With PBEsol, we obtain for orthorhombic HfTi2CN2 (Imm2, #44) a lattice constant a of 3.080 Å, a lattice constant b of 4.332 Å, a lattice constant c of 9.252 Å, a density of 8.453 g/cm³, a mean distance to the nearest neighbour of 2.135 Å and a shortest distance between two atoms of 2.111 Å.